Simulation summary

Formula  Method  Remark  Thermochemical threshold energy at 0 K [eV]
the gas-phase dissociative ionization e⁻ + TiCpBr2 → TiBr2 + Cp⁺ + 2 e⁻  PBE0-D3(BJ)//ωB97X-D3(BJ)  not checked against measurements  12.23